DFT results

Within MACE-MPA-0 (machine-learned potential), Vac$_{\mathrm{Sr}}^{×}$ (16-fold site) in Pd$_{8}$PtSr$_{3}$ [C2/m, monoclinic] (36-atom cell, from the pure elements) is found to have a formation energy E$_{f}$ of 3.0 eV.
Within r2SCAN+D3(BJ), the (11$\bar{2}$0) Sc$_{4}$GaC$_{2}$Bi surface [P$\bar{6}$m2, hexagonal] (6.7 Å film) is found to have an electronic density of states near the Fermi level (within about 0.2 eV) of 0.265 states/eV per atom.
Within GGA-PBEsol, a (0001) film of TiZn3 (about 8 Å thick, with Cd for the outermost Zn) is found to have an electronic density of states near the Fermi level (within about 0.2 eV) of 0.665 states/eV per atom, a spin polarization near E$_{F}$ of 14.53 % and a largest atomic spin magnetic moment of 1.032 μ_B.
Within r2SCAN meta-GGA, the (11-20) surface of Fe2Co [P-6m2] (6.1 Å film) (remark: doubtful: the reference from which the result counts may be unsound) is found to have a surface energy σ of -0.7 J m-2.